First-principles data

crystal; symmetry; case; functional; change in volume [%]
Ta5WMn4; P4/mmm; at 6 GPa; r²SCAN; -2.261